First-principles data

Compound  Space group  Theory  Mean atomic volume [Å³/atom]
GaCdON  Pca21, No. 29  r2SCAN  13.4